4H-silicon carbide in P6$_3$mc, chlorine-on-carbon substitution paired with a gallium-on-silicon substitution ($\mathrm{Cl_{C}}$–$\mathrm{Ga_{Si}}$), 4H polytype, charge +1, spin 1/2, on the hexagonal site of C and the hexagonal site of Si, about Cs symmetry, nucleus: C with 4 Si at 1.83 to 1.91 Å, 1.83 Å from the atom with the most spin | HSE06 | principal ¹³C hyperfine value (smallest in size) 25.7 MHz | principal ¹³C hyperfine value (middle in size) 25.9 MHz | principal ¹³C hyperfine value (largest in size) 30.7 MHz | core-polarization part of the isotropic ¹³C hyperfine coupling 0.18 MHz
diamond (carbon), substitutional palladium atom ($\mathrm{Pd_{C}}$), charge -2, spin 1, about C3v symmetry, nucleus: C with 3 C at 1.47 to 1.49 Å and 1 Pd at 1.88 Å, 1.88 Å from the atom with the most spin, mean of 3 alike | HSE06 | principal ¹³C hyperfine value (smallest in size) 1.37 MHz | principal ¹³C hyperfine value (middle in size) 2.79 MHz | principal ¹³C hyperfine value (largest in size) 49.1 MHz | core-polarization part of the isotropic ¹³C hyperfine coupling -19.4 MHz